Computed values

We ran r2SCAN meta-GGA on NaCl-type LaS (+2% biaxial strain in the (001) plane) and found that its mean density of states in a window of roughly ±0.2 eV centred on E_F is 0.580 states/eV per atom, its mean Fermi speed is 6.926 10⁵ m/s, its energy difference ΔE with respect to the unstrained lattice is 12.99 meV atom⁻¹ and its average of the two in-plane principal stresses (tension taken as positive) is 3.904 GPa.

We ran DFT (PBEsol) on hexagonal N3Nb2V (P-6m2) (+3.6% biaxial strain in the (0001) plane) and found that its V/N is 10.5 Å³ per atom.

When hexagonal HfMn2 (P63/mmc) is calculated with DFT-LDA, the lattice parameter a is 4.780 Å, the lattice parameter c is 7.953 Å, the theoretical density is 12.17 g/cm^3, the mean nearest-neighbour (NN) spacing is 2.506 Å, the shortest bond length from Hf to its first coordination sphere is 2.805 Å and the distance from Hf to its farthest first-shell neighbor is 2.972 Å. As measured, it has a = 5.007, c = 8.237 Å (MgZn2 type (C14)).

We ran r2SCAN meta-GGA on tetragonal BiKMg (P4/nmm) (remark: without LO-TO splitting) and found that its highest-frequency Γ mode without LO–TO splitting is 253 1/cm.

We ran DFT (PBE) on SnSi2O6 (C2) (+0.5% uniaxial strain along [100]) and found that its distance from Si to its farthest first-shell neighbor is 1.642 Å and its average Poisson strain is -0.119 %.

We ran PET-OMat-S (machine-learned potential) on cubic Co4Si3SnV4 (P-43m) and found that its V/N is 14.0 Å³ per atom.

We ran DFT-LDA on a sheet of VNbO4 and found that its WF is 7.63 eV.

We ran SevenNet-0 (machine-learned potential) on sapphire (Al2O3) (-3.6% biaxial strain in the (0001) plane) and found that its energy difference ΔE with respect to the unstrained lattice is 40.49 meV atom⁻¹ and its average of the two in-plane principal stresses (tension taken as positive) is -21.60 GPa.